{"compound": "GeAsSe", "system": "sheet, +2% biaxial strain in its plane", "method": "PBEsol", "lowest q = 0 optical phonon frequency ν_opt (minus sign if imaginary) [cm⁻¹]": 24.35}
{"compound": "zinc-blende GaAs", "system": "+6.75% shear strain between [110] and [001]", "method": "PBE", "lowest q = 0 optical phonon frequency ν_opt (minus sign if imaginary) [cm⁻¹]": 240.8}
{"compound": "CdAl2SnO6", "space_group": "P-3m1", "system": "+0.75% biaxial strain in the (0001) plane", "method": "r2SCAN+D3(BJ)", "lowest q = 0 optical phonon frequency ν_opt (minus sign if imaginary) [cm⁻¹]": 57.64}
{"compound": "CsNaCl2", "space_group": "Cmcm", "method": "PET-MAD-S 1.6 (machine-learned potential)", "lowest q = 0 optical phonon frequency ν_opt (minus sign if imaginary) [cm⁻¹]": 36.94}
{"compound": "BaPbSn2O6", "space_group": "Amm2", "method": "optB88-vdW", "lowest q = 0 optical phonon frequency ν_opt (minus sign if imaginary) [cm⁻¹]": -62.81}
{"compound": "beta-PbO2", "method": "PBEsol", "lowest q = 0 optical phonon frequency ν_opt (minus sign if imaginary) [cm⁻¹]": 12.69}
{"compound": "ZrSiC2", "space_group": "P3m1", "system": "-1.6% biaxial strain in the (0001) plane", "method": "r²SCAN", "lowest q = 0 optical phonon frequency ν_opt (minus sign if imaginary) [cm⁻¹]": -42.98}
{"compound": "TiGe2O6", "space_group": "C222", "method": "PET-OMat-S (machine-learned potential)", "lowest q = 0 optical phonon frequency ν_opt (minus sign if imaginary) [cm⁻¹]": -68.77}
{"compound": "SiC", "space_group": "R-3m", "system": "-1.6% uniaxial strain along [11-20]", "method": "MEAM (force field)", "lowest q = 0 optical phonon frequency ν_opt (minus sign if imaginary) [cm⁻¹]": 331.6}
{"compound": "SrGdCuO4", "space_group": "I4mm", "method": "MACE-MPA-0 (machine-learned potential)", "lowest q = 0 optical phonon frequency ν_opt (minus sign if imaginary) [cm⁻¹]": 30.59}
{"compound": "L12 TiPt3", "space_group": "Pm-3m", "system": "+1.2% biaxial strain in the (001) plane", "method": "MEAM (force field)", "lowest q = 0 optical phonon frequency ν_opt (minus sign if imaginary) [cm⁻¹]": 119.1}
{"compound": "InAl2As3", "space_group": "P3m1", "system": "+0.8% uniaxial strain along [0001]", "method": "PBEsol", "lowest q = 0 optical phonon frequency ν_opt (minus sign if imaginary) [cm⁻¹]": 47.09}
{"compound": "Ti3Al", "space_group": "P63/mmc", "method": "SevenNet-l3i5 (machine-learned potential)", "lowest q = 0 optical phonon frequency ν_opt (minus sign if imaginary) [cm⁻¹]": 122.8}
{"compound": "ZnSnN2", "space_group": "R3m", "system": "on the lattice of ZnGeN2", "method": "PET-MAD-S 1.6+D3(BJ) (machine-learned potential)", "lowest q = 0 optical phonon frequency ν_opt (minus sign if imaginary) [cm⁻¹]": 70.40}
{"compound": "Cu4ClI3", "space_group": "Cm", "method": "GFN1-xTB (tight binding)", "lowest q = 0 optical phonon frequency ν_opt (minus sign if imaginary) [cm⁻¹]": 43.83}
{"compound": "InGaP2", "space_group": "R3m", "system": "on the lattice of InGaAs2", "method": "CHGNet 0.3.0 (machine-learned potential)", "lowest q = 0 optical phonon frequency ν_opt (minus sign if imaginary) [cm⁻¹]": 51.55}